1. P-3m1 PtSe2(0001) on P63/mmc V2AlC(0001): r2SCAN+rVV10 work of separation 2.60 J/m², shortest interatomic distance across the interface 2.37 angstrom, contact potential difference 0.0892 eV